When O at an interstitial site in amorphous In-Ga oxide (In:Ga = 1:2 at. ratio) (site hosting a peroxide anion at net defect charge 0, cation–O distances 1.95 Å (Ga) and 2.18 Å (In) for one atom, 2.14 and 2.15 Å (both In) for the other) is calculated with HSE06 (relaxed in HSE06) (remark: a learned potential made the glass; not checked against measurements, and a related check on crystals missed; one site in one model; includes a lasting rearrangement of the glass), the (-1/-2) charge transition level below the CBM is 1.81 eV, the (0/-2) charge transition level above the VBM is 2.02 eV and the (-1/-2) charge transition level above the VBM is 1.28 eV.
When Mo in an interstitial position (Mo$_{i}$) in ferroelectric LiTaO$_{3}$ is calculated with r²SCAN with HSE06 band edges (remark: a lower state may be missing; less sure for a partly filled d or f shell; the host's gap is unsure; the guest may have taken a host atom's site), the (+2/0) charge transition level below the CBM is 1.13 eV.
When H_i defect in amorphous In-Sn-Zn oxide, cation ratio In:Sn:Zn = 1:1:1 (150-atom model no. 6) is calculated with HSE06 hybrid DFT (remark: a learned potential made the glass; not checked against measurements; the RPA puts such levels lower in energy), the E$_{CBM}$ − ε(+1/-1) for the lowest-energy site at each q (hydride only at q = -1) is -1.37 eV and the defect level +1/-1 below E$_{C}$ (positive = below the CBM), with each charge state at its minimum-energy site is -0.86 eV.
When H at an interstitial site in amorphous In-Ti oxide (In:Ti = 5:1 at. ratio) (155-atom model no. 2) is calculated with r2SCAN meta-GGA (remark: a learned potential made the glass; not checked against measurements; the RPA puts such levels lower in energy), the E$_{CBM}$ − ε(+1/-1) for the lowest-energy site at each q (hydride only at q = -1) is -1.08 eV and the defect level +1/-1 below E$_{C}$ (positive = below the CBM), with each charge state at its minimum-energy site is -0.73 eV.
When V_O in amorphous In-Y-O (In:Y = 5:1 at. ratio) (5-site average, local environment of the O site: 3 In) is calculated with HSE06 hybrid DFT (remark: a learned potential made the glass; not checked against measurements; the RPA puts such levels lower in energy; some of its traps are shallow in r2SCAN, and may ionise in a larger cell; leaves out sites that trap nothing; at some sites another trap is over 1 eV lower), the (+2/0) charge transition level below the CBM is -0.46 eV, the energy separation E$_{C}$ − E$_{T}$ for the +2/0 transition, each charge state having made any downhill hop is -0.62 eV and the trap depth of ε(+2/0) below the CBM, no hop between the two charge states is 0.01 eV.
When O at an interstitial site in amorphous In-Zn oxide (In:Zn = 1:3 at. ratio) (where at net charge 0 the defect is a peroxide dumbbell, its two O ends bound to Zn at 1.98/2.04/2.42 Å and 1.98/2.04 Å respectively) is calculated with HSE06 (relaxed in HSE06) (remark: a learned potential made the glass; not checked against measurements, and a related check on crystals missed; the RPA puts such levels lower in energy; one site in one model; includes a lasting rearrangement of the glass), the (0/-2) charge transition level below the CBM is 0.55 eV.
When one F atom replacing one O atom in amorphous In-Ga-Zn oxide (In:Ga:Zn atomic ratio 1:1:4) (threefold O site in the pristine host, with Ga at 1.82 Å and Zn at 1.90 and 1.94 Å) is calculated with HSE06 (relaxed in HSE06) (remark: a learned potential made the glass; not checked against measurements; one site in one model; one of its charges may have a lower form), the (+1/-1) charge transition level below the CBM is -0.44 eV.
When one F atom replacing one O atom in amorphous In-Ga-Zn oxide (In:Ga:Zn atomic ratio 1:3:2) (site: O, original bonds: O–Ga 1.86 Å, O–Ga 1.89 Å, O–In 2.19 Å) is calculated with HSE06 hybrid DFT (remark: a learned potential made the glass; not checked against measurements; one site in one model; one of its charges may have a lower form; includes a lasting rearrangement of the glass), the (+1/-1) charge transition level below the CBM is -0.27 eV.
When Cr in an interstitial position (Cr$_{i}$) in trigonal Te is calculated with DD-RSH-CAM (remark: an unsure finite-size correction; a lower state may be missing; spin-orbit coupling matters here, and is left out; less sure for a partly filled d or f shell; a charge may not be stable; this method missed its lab check), the (+2/+1) charge transition level below the CBM is 0.26 eV.
When H_i in a-SnO$_{2}$ (156-atom model no. 5) is calculated with DD-PBE0 (remark: a learned potential made the glass; not checked against measurements), the E$_{CBM}$ − ε(+1/-1) for the lowest-energy site at each q (hydride only at q = -1) is -1.00 eV and the defect level +1/-1 below E$_{C}$ (positive = below the CBM), with each charge state at its minimum-energy site is -0.35 eV.
We ran HISS on O at an interstitial site in amorphous Ga-Zn oxide (Ga:Zn = 5:1 at. ratio) (where the defect of charge 0 is a peroxide species, each O coordinated to Ga and Zn, the first at 1.98 and 2.02 Å, the second at 1.89 and 2.06 Å, respectively) (remark: a learned potential made the glass; not checked against measurements, and a related check on crystals missed; one site in one model; includes a lasting rearrangement of the glass) and found that its (0/-2) charge transition level below the CBM is 1.97 eV and its (0/-2) charge transition level above the VBM is 2.46 eV.
We ran DD-PBE0 on O at an interstitial site in amorphous In-Ga oxide (In:Ga = 2:1 at. ratio) (site hosting a peroxide anion at net defect charge 0, cation–O distances 1.92 Å (Ga) and 2.18 Å (In) for one atom, 2.15 and 2.26 Å (both In) for the other) (remark: a learned potential made the glass; not checked against measurements, and a related check on crystals missed; one site in one model) and found that its (0/-2) charge transition level below the CBM is 1.14 eV and its (0/-2) charge transition level above the VBM is 2.08 eV.
We ran r2SCAN meta-GGA on O_i defect in amorphous In-Ga-Zn oxide, cation ratio In:Ga:Zn = 4:2:3 (at a site where it rests at charge 0 as a peroxide ion, with O bonded to In at 2.14 Å, In at 2.25 Å, In at 2.34 Å, and O bonded to In at 2.15 Å) (remark: a learned potential made the glass; not checked against measurements, and a related check on crystals missed; a single hole may be bound too weakly; one site in one model) and found that its (0/-1) charge transition level below the CBM is 0.25 eV and its (0/-1) charge transition level above the VBM is 0.88 eV.
When Fe_N in free-standing monolayer h-BN is calculated with HSE06 hybrid DFT (remark: the conduction band edge is a weakly bound state; such values missed their lab check), the (+2/+1) charge transition level below the CBM is 6.91 eV, the (+1/0) charge transition level below the CBM is 3.84 eV and the (0/-1) charge transition level below the CBM is 1.07 eV.
We ran HISS on Cl_O in amorphous Ga-Zn oxide (Ga:Zn = 1:1) (site: O, original bonds: O–Ga 1.83 Å, O–Ga 1.84 Å, O–Zn 1.98 Å) (remark: a learned potential made the glass; not checked against measurements; one site in one model; one of its charges may have a lower form; the ion has left its site, so it's more like an interstitial near a neutral vacancy; includes a lasting rearrangement of the glass) and found that its (+1/-1) charge transition level below the CBM is 0.35 eV.
We ran HSE06 hybrid DFT on Ni in an interstitial position (Ni$_{i}$) in Pb$_{2}$ZrTiO$_{6}$ in R3m (remark: a lower state may be missing; less sure for a partly filled d or f shell; the host's gap is unsure; this method missed its lab check) and found that its (+1/0) charge transition level below the CBM is 0.05 eV.